Computed values

hydroxylated monoclinic HfO2(-111) slab carrying 2.3 terminal OH groups, 2.3 bridging OH groups and 2.3 H2O molecules per square nanometer of surface, O atom (bonded to H and C; accepting an H bond from O, donating an H bond to O) of intact adsorbed hexafluoroacetylacetone (enol), surface concentration Γ = 0.76 nm⁻²; HSE06 ΔSCF on r²SCAN+rVV10 geometries (remark: not checked against measurements; at best metastable, as a reacted form is lower; a bond of the surface opens); core-level O 1s binding-energy shift relative to O bonded to H and C in gaseous Hhfac: -2.80 eV
crystalline Si(001) with a nitrided SiO2 overlayer, O atom (bonded to 2 Si at 1.63 to 1.65 Å with an angle of 168°; 2.9 Å from the defect's centre; 1.3 Å into the amorphous SiO2 from the interface) at a regular Si-Si bond with added N (charge 0; spin moment 1 μB; 1.2 Å into the Si from the interface) in a stack; PBEsol ΔSCF on HSE06 geometries (remark: atoms' shifts narrowly missed their lab check; one small model of the interface; the mean of any spin-split line); core-level shift (CLS) of O 1s from its mean binding energy inside the pristine (defect-free) amorphous SiO2: -0.47 eV
amorphous SiO2 on amorphous InGaZnO4, O atom (bonded to 1 H at 0.99 Å, 1 Si at 1.69 Å and 1 Zn at 2.05 Å; bonded to the added H; 0.2 Å into the amorphous InGaZnO4 from the interface) at an O vacancy with added H and F (charge +2; 0.3 Å into the amorphous InGaZnO4 from the interface) in a stack; r²SCAN ΔSCF on HSE06 geometries (remark: atoms' shifts narrowly missed their lab check; one small model of the interface; includes a wider rearrangement of the stack); change in the same atom's O 1s binding energy on introducing the defect: 2.85 eV
amorphous In-Ga-Zn oxide (In:Ga:Zn = 2:1:1), O atom (neighbours Ga at 1.93 Å (which has 4 O), Zn at 1.95 Å (4 O), In at 2.14 Å (6 O); 2.53 Å from the defect) at an O vacancy holding one H (charge -1; as H on metal; the missing O was bonded to 1 In, 1 Ga and 1 Zn; nearest metals Zn at 1.5 Å, Ga at 1.8 Å, In at 2.0 Å, Ga at 2.7 Å and Zn at 3.5 Å); r²SCAN ΔSCF (remark: not checked against measurements; a learned potential made the glass; the structure isn't a minimum in HSE06; it may ionize in a larger cell; metals trap two of the electrons, and in HSE06 such forms are almost never as stable as charge +1; without the cell's charged background, about 0.2 eV higher per unit of positive charge); oxygen 1s core-level binding energy minus its mean value in the film without defects: -0.62 eV
amorphous indium-zinc oxide (1:1 In:Zn), O atom (neighbours Zn at 1.94 Å (which has 4 O), Zn at 2.08 Å (4 O), Zn at 2.09 Å (4 O), In at 2.18 Å (5 O); 2.6 Å from the defect) at interstitial H (charge -1; as H on metal; nearest metals Zn at 1.7 Å, Zn at 1.8 Å, Zn at 2.8 Å, Zn at 3.1 Å and In at 3.5 Å); HSE06 ΔSCF on r²SCAN geometries (remark: not checked against measurements; a learned potential made the glass; usually not the lowest form at this charge; without the cell's charged background, about 0.2 eV higher per unit of positive charge); oxygen 1s core-level binding energy minus its mean value in the film without defects: -0.63 eV
amorphous indium-gallium oxide (2:1 In:Ga), O atom (of a hydroxyl; neighbours In at 2.19 Å (which has 6 O), In at 2.23 Å (6 O), Ga at 2.24 Å (6 O); H at 0.981 Å; 0.98 Å from the defect) at interstitial H (charge -1; as a hydroxyl; nearest metals Ga at 2.6 Å, In at 2.7 Å, In at 2.7 Å, In at 2.8 Å and Ga at 3.0 Å); HSE06 ΔSCF on r²SCAN geometries (remark: a learned potential made the glass; it may ionize in a larger cell; metals trap two of the electrons, and in HSE06 such forms are almost never as stable as charge +1; without the cell's charged background, about 0.2 eV higher per unit of positive charge); oxygen 1s core-level binding energy minus its mean value in the film without defects: 1.61 eV
layer of (001)-oriented m-HfO2 with an amorphous SiO2 underlayer, O atom (bonded to 2 Si at 1.57 to 1.76 Å with an angle of 133°; 2.3 Å from the defect's centre; 5.0 Å into the amorphous SiO2 from the interface) at interstitial H (charge -1; 4.7 Å into the amorphous SiO2 from the interface) in a stack; r²SCAN ΔSCF on HSE06 geometries (remark: atoms' shifts narrowly missed their lab check; one small model of the interface); change in the same atom's O 1s binding energy on introducing the defect: -2.70 eV
α-quartz SiO2, complex formed by a substitutional Ge impurity at the Si site and a Cu interstitial, charge +1, atom: O with 1 Si at 1.66 Å, 1 Ge at 1.79 Å and 1 Cu at 1.92 Å, 1.8 Å from the defect; r²SCAN ΔSCF (remark: such values missed their lab check); O 1s BE shift vs. pristine crystal: 1.52 eV; O 1s BE shift due to initial-state effects, relative to the perfect lattice: 2.15 eV; final-state contribution to the O 1s core-level shift relative to the perfect crystal: -0.63 eV
amorphous indium-zinc oxide (2:1 In:Zn), O atom (neighbours In at 2.13 Å (which has 6 O), In at 2.13 Å (4 O), In at 2.17 Å (5 O), In at 2.39 Å (6 O); 2.36 Å from the defect) at an O vacancy (charge 0; the missing O was bonded to 3 In; nearest metals In at 1.6 Å, In at 2.0 Å, In at 2.1 Å, Zn at 3.6 Å and Zn at 3.6 Å); LAK ΔSCF on r²SCAN geometries (remark: not checked against measurements; a learned potential made the glass); oxygen 1s core-level binding energy minus its mean value in the film without defects: 0.01 eV
amorphous Al2O3 film on amorphous In3GaZn2O8, O atom (bonded to 3 Al at 1.74 to 1.91 Å; 2.8 Å from the defect's centre; 3.2 Å into the amorphous Al2O3 from the interface) at an O vacancy with added N (charge 0; spin moment 1 μB; 5.3 Å into the amorphous Al2O3 from the interface) in a stack; r²SCAN ΔSCF on HSE06 geometries (remark: atoms' shifts narrowly missed their lab check; one small model of the interface; the mean of any spin-split line); core-level shift (CLS) of O 1s from its mean binding energy inside the pristine (defect-free) amorphous Al2O3: -0.42 eV
amorphous mixed oxide of indium, gallium and zinc in the atomic proportions 10:1:1, O atom (of a hydroxyl; neighbours Ga at 1.86 Å (which has 5 O), In at 2.24 Å (6 O); H at 0.996 Å; 1.0 Å from the defect) at interstitial H (charge +1; as a hydroxyl; nearest metals Ga at 2.4 Å, In at 2.6 Å, In at 2.8 Å, In at 2.9 Å and Zn at 3.2 Å); HSE06 ΔSCF on r²SCAN geometries (remark: a learned potential made the glass; includes a lasting rearrangement of the glass; without the cell's charged background, about 0.2 eV higher per unit of positive charge); oxygen 1s core-level binding energy minus its mean value in the film without defects: 1.46 eV
SiO2 on relaxed Si0.25Ge0.75(001), O atom (bonded to 2 Si at 1.61 Å with an angle of 135°; 3.5 Å from the defect's centre; 2.2 Å into the amorphous SiO2 from the interface) at a Ge dangling bond (backed by two Ge and one Si) with added F (charge 0; 0.2 Å into the amorphous SiO2 from the interface) in a stack; PBEsol ΔSCF on HSE06 geometries (remark: atoms' shifts narrowly missed their lab check; one small model of the interface; the alloy is an ordered stand-in); core-level shift (CLS) of O 1s from its mean binding energy inside the pristine (defect-free) amorphous SiO2: -0.57 eV; initial-state O 1s CLS vs. the mean line of the defect-free a-SiO2 interior: -0.22 eV; core-hole relaxation contribution to the O 1s chemical shift vs. the defect-free a-SiO2 interior average: -0.35 eV